Simulation summary

Crystal, Case, Functional, Remark, Mean length of the stretching bonds [Å], Cartesian force constant between the bond's two atoms (along the bond) [eV/Å²]
α-cristobalite SiO2(101) slab bearing 4.9 single silanols (≡Si-OH) per square nanometer of surface, "band of the N-H stretch of NH bonded to N and Ru (one mode per cell) at the reacting site after the step O-Ru(EtCp)* + N2H4 → O-Ru(NHNH2)* + EtCpH (earlier: Ru(EtCp)(dmpd) binds at O-H and loses dmpd as Hdmpd; dmpd = 2,4-dimethylpentadienyl), simulation cell of 1.6 nm²", r2SCAN+rVV10, the product may have lower forms, 1.022, 38.5